Formula & Symmetry & System & Functional & Remark & Result \\
\hline
Mo3Al & Pm-3n & C trapped at a vacancy of Al, C next to 6 Mo, including the vacancy's formation, C taken from CH4 with release of H2, removed Al referred to the pure element & PBEsol on rescaled r2SCAN geometries & not checked against measurements & solution energy without ZPE correction 5.54 eV; energy of dissolution (r2SCAN ZPVE included) 4.94 eV \\
Si-rich a-SiN:H with 13 at.% H (Si52N56H16 model) & - & one NH3 molecule, energetically preferred site in one glass model, centered 1.93 Å from the nearest atom of the unperturbed network, closest approach N–H at 1.88 Å & r2SCAN+rVV10 & not checked against measurements; the glass is a bond-switching model; for the intact gas, which may also react with the glass & dissolution energy (referenced to the free gas, negative if favorable) -0.62 eV; change in zero-point energy on dissolution 0.08 eV \\